Computed values

triclinic C20H32CdN4O6S2 (P-1) | r2SCAN+rVV10 | electron effective mass for density of states calculations: 12 m_e | effective DOS N_c (T = 300 K): 9.8e+20 cm⁻³ | energy of the next conduction band above the lowest one: 0.62 eV | hole effective mass: 16 m_e | valence-band density-of-states effective mass: 12 m_e | 300 K effective density of valence-band states N_V: 1e+21 cm⁻³
hexagonal cesium rubidium yttrium sulfide (CsRbY2S4) (P-6m2) | r2SCAN+rVV10 | electron effective mass for density of states calculations: 1.3 m_e | effective DOS N_c (T = 300 K): 3.6e+19 cm⁻³ | energy of the next conduction band above the lowest one: 0.29 eV | hole effective mass: 1.2 m_e | valence-band density-of-states effective mass: 3.8 m_e | 300 K effective density of valence-band states N_V: 1.8e+20 cm⁻³
monoclinic CsF4H5I2O6 (P2_1/c) | DFT-r2SCAN | electron effective mass for density of states calculations: 2.9 m_e | effective DOS N_c (T = 300 K): 1.3e+20 cm⁻³ | energy of the next conduction band above the lowest one: 0.00 eV | hole effective mass: 2.0 m_e | valence-band density-of-states effective mass: 2.8 m_e | 300 K effective density of valence-band states N_V: 1.2e+20 cm⁻³
monoclinic cesium cerium beryllium sulfide (CsCeBeS4) (P2_1/m) | r2SCAN+rVV10 | E_f: -1.53 eV per atom
trigonal cesium magnesium mercury fluoride (Cs3Mg2HgF9) (P-3m1) | DFT-r2SCAN | energy offset between the first and second valence bands: 0.00 eV
monoclinic thallium gallium chromium oxide (Tl2GaCrO6) (C2/m) | DFT-r2SCAN | E_f: -1.48 eV per atom
rhombohedral lithium silver rhodium bromide (LiAg2RhBr6) (R3) | r2SCAN+rVV10 shifted to the HSE06 gap | theoretical onset–gap separation (E_onset − E_gap): 0.05 eV | absorption threshold for vertical transitions at α = 10 μm⁻¹: 2.55 eV | direct-transition absorption coefficient α(589 nm): 0.00 per μm | maximum theoretical PV efficiency for a 0.5-micrometer-thick absorber (direct absorption only): 15.5 %
tetragonal Li2Hg2In intermetallic (P4/mbm) | DFT-r2SCAN | Li-site V_zz: 0.05 ×10²¹ V/m² | EFG asymmetry (Li): 0.29 | magnitude of C_Q(Li): 0.051 MHz | frequency of the uppermost Li NQR line: 0.026 MHz | In-site V_zz: 4.95 ×10²¹ V/m² | EFG asymmetry (In): 0.00
MnGaIO6 (P-31c) | r2SCAN shifted to the HSE06 gap | absorption threshold for vertical transitions at α = 1 μm⁻¹: 3.24 eV | theoretical onset–gap separation (E_onset − E_gap): 0.33 eV | absorption threshold for vertical transitions at α = 10 μm⁻¹: 3.87 eV | direct-transition absorption coefficient α(589 nm): 0.00 per μm | maximum theoretical PV efficiency for a 0.5-micrometer-thick absorber (direct absorption only): 2.9 %
monoclinic Y2NiZn2 intermetallic (C2/m) | DFT-r2SCAN | reflectance at a wavelength of 450 nm: 52 % | reflectance at a wavelength of 550 nm: 57 % | reflectance at a wavelength of 633 nm: 60 % | reflectance at a wavelength of 650 nm: 61 %
orthorhombic tantalum tungsten molybdenum silicide (Ta2WMo2Si3) (Ibam) | DFT-r2SCAN | density of states at the Fermi energy including spin-orbit interaction: 0.42 per eV per atom
Pd9AuIn2 (P4/mmm) | DFT-r2SCAN | elastic constant C11: 190 GPa | elastic constant C12: 151 GPa | elastic constant C13: 156 GPa | elastic constant C33: 189 GPa | elastic constant C44: 70.0 GPa | elastic constant C66: 64.3 GPa
tetragonal sodium chromium oxide (Na4CrO5) (I4) | DFT-r2SCAN | Cr–O nearest-neighbor distance: 1.66 Å | Na–O nearest-neighbor distance: 2.25 Å
Mg6InGa3 (P21/m) | DFT-r2SCAN | mean atomic volume: 20.0 Å3/atom
Ca11Mg9Zn4 (Cmmm) | DFT-r2SCAN | Fermi-level DOS projected onto Ca 3d orbitals (per eV per Ca atom): 0.93 | Fermi-level DOS projected onto Zn 3d orbitals (per eV per Zn atom): 0.004
La2Pd3Ga4Al (P-4m2) | DFT-r2SCAN | E_f: -0.82 eV per atom
tetragonal MgRuBi intermetallic (P4/nmm) | DFT-r2SCAN | elastic constant C11: 164 GPa | elastic constant C12: 44.7 GPa | elastic constant C13: 41.8 GPa | elastic constant C33: 128 GPa | elastic constant C44: 18.9 GPa | elastic constant C66: 64.6 GPa
Tl3Np2PuS6 (C2/m) | r2SCAN+rVV10 | Np–S nearest-neighbor distance: 2.80 Å | Pu–S nearest-neighbor distance: 2.80 Å | Tl–S nearest-neighbor distance: 3.23 Å
La2CrNi3As4 (P-4m2) | DFT-HSE06 | theoretical electronic band gap: 0.00 eV
tetragonal calcium manganese iridium phosphide (Ca2MnIr4P3) (P-4m2) | DFT-r2SCAN | mean Ca Bader volume: 12.1 Å³ | mean Mn Bader volume: 11.1 Å³ | mean Ir Bader volume: 20.4 Å³ | mean P Bader volume: 15.1 Å³
orthorhombic AuGeS3Y (Cmcm) | r2SCAN with spin–orbit coupling | SOC-induced valence-band spin splitting: 0.00 meV | linear spin-splitting coefficient for holes: 0.00 eV Å | CB spin splitting: 0.00 meV | SOC-induced spin-splitting parameter α (conduction band): 0.00 eV Å
tetragonal Ti2PdZn intermetallic (I4/mmm) | DFT-r2SCAN | Fermi-level DOS projected onto Ti 3d orbitals (per eV per Ti atom): 1.07 | Fermi-level DOS projected onto Pd 4d orbitals (per eV per Pd atom): 0.28 | Fermi-level DOS projected onto Zn 3d orbitals (per eV per Zn atom): 0.021
monoclinic Zr3MnGa3 intermetallic (C2/m) | DFT-r2SCAN | Zr 4d PDOS per atom integrated over occupied states: 3.0 | E_F-referenced center of mass of the occupied Zr 4d partial DOS: -1.56 eV | Mn 3d PDOS per atom integrated over occupied states: 5.5 | E_F-referenced center of mass of the occupied Mn 3d partial DOS: -2.87 eV | Ga 4s PDOS per atom integrated over occupied states: 1.1 | E_F-referenced center of mass of the occupied Ga 4s partial DOS: -6.68 eV
tetragonal cesium potassium magnesium fluoride (Cs2KMg2F7) (I4/mmm) | DFT-r2SCAN | Mg–F nearest-neighbor distance: 1.96 Å | K–F nearest-neighbor distance: 2.83 Å | Cs–F nearest-neighbor distance: 2.91 Å
orthorhombic Mg3Ir intermetallic (Pnma) | DFT-r2SCAN | mean Mg Bader volume: 7.4 Å³ | mean Ir Bader volume: 53.4 Å³
rhombohedral indium molybdenum selenide (In2Mo15Se19) (R-3c) | DFT-r2SCAN | E_f: -0.58 eV per atom
cubic rubidium calcium iridium hydride (RbCaIrH6) (F-43m) | DFT-r2SCAN | theoretical min. direct gap (incl. SOC): 3.21 eV
monoclinic VPd3Au2 intermetallic (C2/m) | DFT-r2SCAN | V–Pd nearest-neighbor distance: 2.65 Å | Pd–Au nearest-neighbor distance: 2.72 Å | shortest Au–Au bond length: 2.83 Å
cubic barium germanide (Ba2Ge) (Fm-3m) | r2SCAN shifted to the HSE06 gap | zero-frequency electronic refractive index: 4.08 | high-frequency dielectric constant ε_∞: 16.7 | index of refraction at 589 nm: 3.49 | absorption threshold for vertical transitions at α = 1 μm⁻¹: 0.37 eV | theoretical onset–gap separation (E_onset − E_gap): 0.02 eV | absorption threshold for vertical transitions at α = 10 μm⁻¹: 0.69 eV
LiAgHfSe3 (P21/m) | r2SCAN shifted to the HSE06 gap | refractive index at 589 nm in a direction 37° from the a axis: 3.06 | principal index of refraction at λ = 589 nm with vibration direction 48° from c: 3.19 | real part of the refractive index for E ∥ b at 589 nm: 4.02
monoclinic sodium magnesium iridium oxide (Na2MgIrO4) (P2/m) | DFT-r2SCAN | mean Na Bader volume: 7.6 Å³ | mean Mg Bader volume: 4.6 Å³ | mean Ir Bader volume: 12.8 Å³ | mean O Bader volume: 13.4 Å³
orthorhombic GeMnN2 (Pna2_1) | DFT-r2SCAN | electron effective mass m*: 0.32 m_e